{"formula": "La₅AgZn₄", "case": "film, in (110) orientation,, ca. 8 Å thick, outermost silver exchanged for copper", "xc": "DFT-PBEsol", "average distance from each atom to its closest neighbor [Å]": 3.097, "thickness d from the bottommost to the topmost atom [Å]": 5.204, "separation between a replacement atom and the closest atom in the rest of the thin film [Å]": 2.917}
{"formula": "LaRh₂CoGa₄", "sg": "R-3m", "case": "neutral Rh interstitial, supercell size: 32 atoms, reference: pure elements", "xc": "N12", "remark": "doubtful: it includes the strain energy of another functional's geometry", "energy of formation [eV]": 0.29}
{"formula": "Ti₃InO", "sg": "Cmcm", "case": "neutral In vacancy defect, 30 atoms/cell", "xc": "hybrid DFT (HSE06)", "density of electronic states g(E) within roughly 0.4 eV on either side of the Fermi level [states/eV per atom]": 0.482}
{"formula": "AgTaS₃", "sg": "Cmcm", "xc": "optB88-vdW", "density of electronic states g(E) within roughly 0.4 eV on either side of the Fermi level [states/eV per atom]": 0.057}
{"formula": "Sc₄C₂Bi", "sg": "R-3m", "case": "Cd at the Bi position, sublattice concentration 1/4", "xc": "DFT (r2SCAN)", "density of electronic states g(E) within roughly 0.4 eV on either side of the Fermi level [states/eV per atom]": 0.585}
{"formula": "Tl₃OAt", "sg": "P6₃/mmc", "xc": "DFT-PBEsol", "formation enthalpy [eV per atom]": -0.59}
{"formula": "ZrCuGa(1 1 0) slab", "sg": "F-43m", "case": "6.3 Å thick film", "xc": "r2SCAN+rVV10", "γ_surf [J m-2]": 2.28}
{"formula": "Cu₃Ga₈Ge₄", "sg": "C2", "xc": "DFT (r2SCAN)", "mean interatomic distance between germanium and its 8 nearest neighbouring atoms [Å]": 2.752, "mean interatomic distance between gallium and its 8 nearest neighbouring atoms [Å]": 2.736}
{"formula": "InGaAl₂P₄", "sg": "Amm2", "case": "neutral Al vacancy defect, 32 atoms/cell", "xc": "DFT-PBEsol", "remark": "doubtful", "total magnetization of the cell [μB]": 0.181, "largest single-site spin moment (m_max) [μB]": 0.017}
{"formula": "MgNiP", "sg": "P4/nmm", "xc": "DFT-PBEsol", "bulk modulus B [GPa]": 114}
{"formula": "ZnReF₆(11-20) slab", "sg": "R-3", "case": "5.2 Å thick film", "xc": "DFT-PBEsol", "largest single-site spin moment (m_max) [μB]": 1.552}
{"formula": "La₈SbPTe₆", "sg": "C2/m", "xc": "PET-MAD-S 1.6 (machine-learned potential)", "G_H [GPa]": 26.97, "VRH Young's modulus [GPa]": 69.72, "frequency of the highest optical mode at Γ in the computed cell [cm⁻¹]": 217.1, "formation energy referenced to the R-3m phases of La₄PTe₃ and La₄SbTe₃ [meV per atom]": 2.455, "ν_H": 0.293, "polycrystalline longitudinal elastic wave velocity v_l [km/s]": 3.810}
{"formula": "RuRh2NiAl4", "sg": "P4mm", "xc": "DFT (r2SCAN)", "lattice parameter along the a axis [Å]": 2.978, "unit-cell edge length c [Å]": 11.62}
{"formula": "Bi₄Sb₂SeTe₈", "case": "neutral Se-on-Sb antisite in a sheet, supercell size: 30 atoms, reference: pure elements", "xc": "DFT (LDA)", "remark": "doubtful: it includes the strain energy of another functional's geometry", "energy of formation [eV]": 1.34}
{"formula": "Bi2ScAlO6", "sg": "R3", "xc": "HSE03", "computed band gap E_g [eV]": 3.85}
{"formula": "MnHfSb2", "sg": "P-3m1", "case": "(10-10) surface, 6.9 Å film", "xc": "DFT (r2SCAN)", "work function [eV]": 4.72}